First-principles data

(2×1)-reconstructed Si(100) surface with each dimer capped by one NH2 and one H and all NH2 on the same side of the row, band of the N-H stretch of weakly hydrogen-bonded NH bonded to two Si (one mode per cell) at the reacting site after the step N-H* + SiMe3(NMe2) → N-SiMe3* + HNMe2, 1.2 nm² cell
functional: rev-vdW-DF2
remark: the product may have lower forms
mean length of the bonds involved in the stretch: 1.033 angstrom

low-cristobalite SiO2(101) (single-silanol coverage: 4.9 nm⁻²), band of the O-H stretch of weakly hydrogen-bonded OH bonded to Si (one mode per cell) at the reacting site before the step O-H* + SiH2I2 → O-SiH2I* + HI, 1.6 nm² cell
functional: rev-vdW-DF2
mean length of the bonds involved in the stretch: 0.981 angstrom